DFT results

Task: estimate the DFT-r2SCAN result for CuPd2Y4 (R-3m).
Answer: bulk modulus 73 GPa

Q: What does DFT-r2SCAN give for CClNPbS (Pnma)?
A: The bulk modulus is 31 GPa.

Task: estimate the DFT-r2SCAN result for BaO8PdV2 (P-3).
Answer: bulk modulus 44 GPa

Task: estimate the DFT-r2SCAN result for Ca2PdSi (P2_1/m).
Answer: bulk modulus 49 GPa

Q: What does DFT-r2SCAN give for AuCa2Ge (P2_1/m)?
A: The bulk modulus is 50 GPa.

Task: estimate the DFT-r2SCAN result for C12A7 electride (Al7Ca6O16).
Answer: bulk modulus 105 GPa

Q: What does DFT-r2SCAN give for Cu3Mg2Zn (R-3m)?
A: The bulk modulus is 98 GPa.

Task: estimate the DFT-r2SCAN result for Ni2PtGe (P4/mmm).
Answer: bulk modulus 220 GPa